rhombohedral InCaI3 (space group R3m, No. 160) by HSE06+BSE => lowest direct exciton binding energy 0.582 eV, energy of the lowest optically active exciton 3.770 eV, index of refraction at 589 nm (excitons included) 2.331